Calculated properties

## In2O3 in the amorphous phase, O atom (neighbours In at 2.07 Å (which has 5 O), In at 2.12 Å (6 O), In at 2.20 Å (5 O); 2.66 Å from the defect) at interstitial H (charge -1; as H on metal; nearest metals In at 1.8 Å, In at 2.0 Å, In at 2.9 Å, In at 3.1 Å and In at 3.1 Å)
HSE06 ΔSCF on r²SCAN geometries results
remark: not checked against measurements; a learned potential made the glass; usually not the lowest form at this charge; includes a lasting rearrangement of the glass; without the cell's charged background, about 0.2 eV higher per unit of positive charge
EB(O 1s) − ⟨EB(O 1s, defect-free film)⟩: -0.38 eV

## one Hf atom on free-standing monolayer 1T-HfS2 with two S vacancies, one in each face and as close as they can be
r²SCAN+rVV10 results
remark: not checked against measurements; a trap on the path costs more to leave; assumes that the spin changes freely
penetration barrier through the sheet from the landing site: 1.80 eV

## layered hexagonal phase of AlN containing magnesium at 8.33% and germanium at 8.33% of the cation sites, constrained to stay flat, stress-free, one quasi-random Al40Mg4Ge4N48 cell
r²SCAN+rVV10 results
ECN(N): 4.6
mean N bond length: 1.953 Å

## AlMe2(OiPr) adsorbed on GaN(0001), with OH on three in four of the top Ga atoms and H2O on the rest, coverage 0.95 per nm², intact
RPBE-D3//r²SCAN+rVV10 results
remark: not checked against measurements; the slab has an unscreened polarization field; counts from the monomer, though the vapour can be largely dimers; the surface is metastable, as it has a lower form; at best metastable, as a reacted form is lower in r2SCAN+rVV10
adsorption energy E_ads (negative = exothermic): -1.81 eV

## the gas-phase dissociative electron attachment e⁻ + NbCl4(NHtBu) → NbCl4⁻ + NHtBu
B2GP-PLYP-D3(BJ)//ωB97X-D3(BJ) results
remark: not checked against measurements
thermochemical threshold at 0 K: 0.39 eV

## bare W(110) surface, Sn atom (bonded to 4 W of the surface) of reacted SnCl4 (split into Sn (on W) and 4 × Cl (on W)), coverage 0.88 per nm²
RPBE ΔSCF on r²SCAN+rVV10 geometries results
remark: not checked against measurements; other products may be lower
shift in Sn 3d5/2 core ionisation energy (binding energy plus adsorbate-free surface work function) relative to tin attached to 4 Cl in SnCl4 gas: -5.89 eV

## elementary step SiH2Cl2* → SiHCl2* + H* on the Si termination of TaSi2(10-12) at 17.7 nm⁻² Ta precoverage, 1.53 nm² cell
harmonic transition-state theory on optB88-vdW//rev-vdW-DF2 results
remark: the same calculation in rev-vdW-DF2 missed its lab check on clean surfaces' barriers; the surface itself rearranges; an adsorbed state may be short-lived; it may split as it lands; the layer has a lower arrangement that the search missed; the barrier may be far too high, as the path may not begin at the reactant's lowest pose; the saddle is mainly another motion than the bond's breaking; further bonds break past the saddle
log10 of the rate constant of the forward reaction in s⁻¹ at 200 °C: -14.6
log10 of the rate constant of the forward reaction in s⁻¹ at 300 °C: -9.6
log10 of the rate constant of the forward reaction in s⁻¹ at 400 °C: -6.1

## thermal atomic layer deposition of platinum on Pt(111) from platinum acetylacetonate (Pt(acac)2) and Si2H6, doses: 10 Pa for 2 s then 100 Pa for 10 s, with 5 s purges, acac: acetylacetonate
a mean-field microkinetic model on r²SCAN+rVV10//rev-vdW-DF2 (worse than guessing on published processes) results
remark: this model missed its lab check; the model has no sink for the precursor's carbon, so any that stays limits growth; saturation is unsure, as dense layers rebuild the surface; unlimited, CVD-like growth from an endless supply of gas, with solid SiC favoured
net Pt GPC at 400 °C: 0.22 atoms/nm²